Simulation summary

rev-vdW-DF2 predicts that CH adsorbed on silicon-terminated NiSi₂(111) after deposition of 15.6 at./nm² of silicon (1.15 nm² cell) (remark: this method missed its lab check on clean surfaces; the surface itself rearranges; an adsorbed state may be short-lived) has a formation energy (against CH4(g) and H2(g)) of 1.99 eV and a change in adsorption energy from the clean surface (positive if weaker) of 0.13 eV. HSE06 hybrid DFT gives an O vacancy holding one H in amorphous Sn-Zn oxide (Sn:Zn = 2:1) (mean over sites, Fermi level at the conduction band minimum, against ½O2 and ½H2) (remark: a learned potential made the glass; not checked against measurements) a formation energy (charge +1) of 2.68 eV. r2SCAN meta-GGA predicts that O interstitial in 2:3:1 (In:Ga:Zn) amorphous In-Ga-Zn oxide (at a site where it rests at charge 0 as a peroxide ion, with O bonded to Ga at 1.97 Å, In at 2.33 Å, In at 2.57 Å, and O bonded to In at 2.28 Å, In at 2.43 Å, Fermi level at the conduction band minimum, against ½O2) (remark: a learned potential made the glass; not checked against measurements, and a related check on crystals missed; a single hole may be bound too weakly; one site in one model) has a formation energy (charge -1) of -0.21 eV. HISS gives Ge on Si's site near the interface of SiO2 on Si0.75Ge0.25(001) strained to Si (1.8 Å into the amorphous SiO2 from interface 2, at a site bonded to 4 O, Fermi level at the VBM of Si0.75Ge0.25, against Ge and Si) (remark: one site in one model; not checked against measurements) a formation energy (charge 0) of 3.48 eV. optB88-vdW//rev-vdW-DF2 predicts that SiH₃SiHSiH₃ adsorbed on Si-terminated tetragonal MoSi₂(112) precovered with 2.4 (CH₃)₃CN per nm² (1.65 nm² cell) (remark: the same calculation in rev-vdW-DF2 missed its lab check on clean surfaces; the layer rearranges into a higher form than its reference, and a lower one may exist) has a formation energy (against SiH4(g) and H2(g)) of -0.56 eV. HISS gives Si on Al's site near the interface of Al2O3 on Si(001) (1.6 Å into the amorphous Al2O3 from interface 2, the lower (001) face of Si against Al2O3, at a site bonded to 4 O, Fermi level at the VBM of Si, against Si and fcc Al) (remark: one site in one model; a hybrid's energy for a metal is a doubtful reference; not checked against measurements) a formation energy (charge +1) of 0.32 eV and a formation energy (charge -1) of 4.04 eV. r2SCAN meta-GGA predicts that vacant Ga site near the interface of pseudomorphic Al₀.₂₅Ga₀.₇₅N on GaN(0001) (1.0 Å into the Al0.25Ga0.75N from interface 2, the N face, (000-1), of GaN against Al0.25Ga0.75N, at a site bonded to 4 N, Fermi level at the VBM of GaN, against α-Ga) (remark: one site in one model; not checked against measurements) has a formation energy (charge 0) of 7.46 eV, a formation energy (charge -1) of 8.37 eV, a formation energy (charge -2) of 9.65 eV and a formation energy (charge -3) of 11.32 eV. rev-vdW-DF2 predicts that CH₂CH₂I adsorbed on the Ir(111) surface with 1.9 preadsorbed EtCp ligands per nm² (1.61 nm² cell) (remark: this method missed its lab check on clean surfaces) has a formation energy (against CH4(g), HI(g) and H2(g)) of 0.69 eV.